First-principles data

crystal, symmetry, system, method, remark, result
Ni2AuCu8, -, "film, in (001) orientation,, ~11 Å thick, indexed on the ordered crystal's axes, outermost Cu replaced by Pt", PBEsol, -, ⟨d_NN⟩ 2.460 Å; separation of the outermost nuclei along the surface normal 10.63 Å; shortest interatomic distance between a substituted site and the remainder of the film 2.527 Å
thortveitite (Sc2Si2O7), C2/m, "Ru substituting for Si, 1 in 8", HSE06, -, substitution energy 7.2 eV
SrCuInSe3, P21/m, "(010) facet, t_film = 10.1 Å", LDA, -, electron affinity χ 4.3 eV
Fe3Co3Pt2Ni2, P4mm, "neutral vacant Fe site (site 2 of 3), 40-site supercell, all Δμ = 0 relative to the elemental phases", PET-OMat-S (machine-learned potential), -, E_f 1.8 eV
KIrS2, R-3m, -, HSE06, -, computed direct band gap 2.494 eV
V4InC2As, P-6m2, "Cr dopant on a vanadium site (site 2 of 2), 1/16 substitution", r²SCAN+rVV10, -, DOS near E_F (about ±0.4 eV) 0.616 states/eV per atom
Cd3HgZn4Te8, R3m, "vanadium dopant on a Zn site (site 2 of 4), 1/12 substitution", PBEsol, doubtful: it relaxed to a cell whose proportions differ from the given one's by over 8%, total spin magnetic moment of the cell 2.875 μ_B; maximum local spin moment 2.415 μ_B
Sc4Pd2AuGa, R-3m, -, PET-OMat-S (machine-learned potential), -, Hill shear modulus 28.00 GPa; Hill Young's modulus E_H 76.63 GPa; elastic stiffness constant C11 142.3 GPa; elastic stiffness constant C12 81.82 GPa; elastic stiffness constant C13 70.20 GPa; elastic stiffness constant C33 144.8 GPa